Simulation summary

crystal	case	theory	remark	result
β-silicon carbide	iron in an interstitial position (Fe_i), neutral defect with 2 unpaired electrons	PBEsol (partly with r²SCAN force constants) + T-matrix and Boltzmann transport	the same calculation in r2SCAN missed its lab check; leaves out scattering by the defect's spin or reorientation; may not be converged in the phonon mesh; from a small supercell, whose images affect the defect strongly; the force constants are rough	defect concentration n_d that lowers κ_L by 10% at 300 K 2.7e+18 per cm³; defect concentration n_d that lowers κ_L by 50% at 300 K 5e+19 per cm³
N dangling bond (backed by two Si) near the interface of Si2N2O on Si(001)	4.6 Å into the amorphous Si2N2O from interface 1, total charge 0, reaction: N-H + H′2 → N-H′ + HH′	HISS	one path at one site in one model; not checked against measurements	E_a,fwd 1.90 eV; barrier height for the reverse reaction 1.90 eV; reaction energy 0.00 eV